Q: What does DD-r²SCAN give for Ni on Si's site in diamond cubic Si (Fd-3m) (net spin 1 μB at charge -1 and 2 μB at charge -2) (remark: the spin is unsure; such values missed their lab check)?
A: The emission FWHM at 0 K for hole capture in charge state -2 is 0.12 eV.